Computed values

Sn2Ba3O7 (I4/mmm), niobium-for-tin substitution (Nb_Sn), 1/4 substitution by GGA-PBEsol (remark: doubtful) → net spin moment of the cell 0.375 μB, largest spin moment on one atom 0.185 μB
Ag2TeI6, antimony-for-tellurium substitution (Sb_Te) in a sheet, 1/4 substitution by PBEsol+D3 → substitution energy -0.59 eV
Cd4SSe3 (Amm2), neutral cadmium vacancy (V_Cd) (next to 4 Se), cell size N_atoms = 32 by r2SCAN+D3(BJ)-ATM (remark: doubtful: the moment doesn't fit the electron count, so bands are partly filled on this k-mesh) → net spin moment of the cell 1.684 μB, largest spin moment on one atom 0.257 μB
Cu2SrO3 (Cmmm), lithium-for-copper substitution (Li_Cu), 1/12 substitution by r2SCAN+SOC (remark: doubtful: it includes the strain energy of another functional's geometry) → substitution energy -2.05 eV
Rh4CaP3 (P4/mmm), neutral rhodium vacancy (V_Rh), cell size N_atoms = 32 by HISS → density of states within about 0.4 eV of the Fermi level 0.263 states/eV per atom
SnGe4S2Se3 (R3m), neutral germanium vacancy (V_Ge) (site 2 of 4), 40-atom cell, chemical potentials of the pure elements by DFT-LDA → formation energy 0.46 eV
Ir4Cr(001) (I4/m), 5.7 Å thick film by MACE-MPA-0 (machine-learned potential) → surface energy 2.71 J/m2
D022 vanadium trialuminide, tungsten-for-aluminum substitution (W_Al) (site 2 of 2), W doping level: 16.7% by rMS-RPBEl → density of states within about 0.4 eV of the Fermi level 0.613 states/eV per atom